{"compound": "a shorted capacitor of wurtzite Al0.67Sc0.33N (0001) between Mo(110) electrodes", "system": "8 cation planes thick, ordered alloy with zigzag chains of the rarer cation, bcc Mo strained to fit the film, single domain, with Ga in place of all the outermost cations at its top interface, at the top electrode", "method": "PBEsol with a finer k-mesh on r2SCAN+rVV10 geometries", "remark": "the same calculation in r2SCAN+rVV10 missed its lab check; an interface reacted; includes any change in the interface's bonding", "change in the electron barrier on polarization switching (pointing away from the electrode minus toward it) [eV]": -1.25}
{"compound": "c-BN", "system": "C-Si pair (C_B–Si_B), charge +1, spin 1/2, about Cs symmetry, nucleus: B with 4 N at 1.54 to 1.57 Å, 2.32 Å from the atom with the most spin, mean of 2 alike", "method": "r2SCAN on HSE06 geometries", "remark": "this charge is never the stable one", "quadrupole coupling eQVzz/h of ¹¹B [MHz]": 0.43, "net spin on the atom (in its Voronoi cell) [electrons]": 0.020}
{"compound": "surface obtained by adding 1.5 H atoms per nm² to bare Cu(111)", "system": "recoil ejection of CuH from the surface, kick along the outward normal to the group CuH as a whole with ligands that it shared with its neighbours, which has 9 Cu-Cu and 2 H-Cu bonds to the surface and whose Cu lies 0.96 Å below the highest atom, 0.66 nm² cell at 0 K", "method": "RPBE on r2SCAN geometries", "remark": "the same calculation in r2SCAN missed its lab check on differences between elements' cohesive energies", "frozen-atom removal energy (to take neutral CuH far away with every atom frozen) [eV]": 3.42}
{"compound": "a-InZnO (In:Zn = 2:1)", "system": "In atom (bonded to 5 O; 3.96 Å from the defect) at an O vacancy holding one H (charge +1; as H on metal; the missing O was bonded to 4 In; nearest metals In at 1.9 Å, In at 2.4 Å, In at 2.4 Å, In at 2.8 Å and Zn at 3.5 Å)", "method": "DFT-r2SCAN", "remark": "such values missed their lab check, which had only other elements; a learned potential made the glass", "quadrupole coupling C_Q of ¹¹⁵In [MHz]": 425, "field-gradient asymmetry η": 0.10}
{"compound": "beta-Ga₂O₃", "space_group": "#12", "system": "Mo substituting for Ga, Ga site with 6 O ligands, mean bond length 2.00 Å, net spin moment 2 μB when the charge is +1 and 3 μB when it is 0", "method": "DFT-HSE06", "remark": "the host also self-traps holes; such barriers missed their lab check, and real ones can be far lower", "Marcus capture barrier (hole capture at charge 0) [eV]": 1.17}
{"compound": "PtAl₂", "space_group": "#225", "system": "vacancy-mediated Sb diffusion, substitutional on the Al site, paired with an Al vacancy, chemical potentials limited by the elemental phases or spontaneous vacancy formation, competing compounds neglected", "method": "RPBE on r2SCAN geometries", "remark": "the same calculation in r2SCAN missed its lab check; diffusion in real samples may be far faster", "activation energy of diffusion with equilibrium vacancies (Pt-rich) [eV]": 1.68, "activation energy of diffusion with equilibrium vacancies (Al-rich) [eV]": 3.00}
{"compound": "saddle point for the gas-phase Nb(CH₃)₃Cl₂ + Zn(C₂H₅)₂ → Nb(C₂H₅)(CH₃)₃Cl + Zn(C₂H₅)Cl ligand-exchange reaction", "system": "reaction path with spin multiplicity 1", "method": "ωB97X-D3(BJ)", "Zn-Cl distance (forming bond) [Å]": 2.30, "Zn-Cl Mayer bond order (forming bond)": 0.52}
{"compound": "GaSb", "system": "Sb antisite on the Ga site, charge +2, atom: Ga with 4 Sb at 2.64 to 2.68 Å, 4.4 Å from the defect", "method": "HSE06 ΔSCF on r2SCAN geometries", "remark": "such values missed their lab check, which had only other elements; one k-point can split like atoms by about 0.3 eV", "core-level Ga 2p binding-energy shift (relative to the perfect crystal) [eV]": 0.43}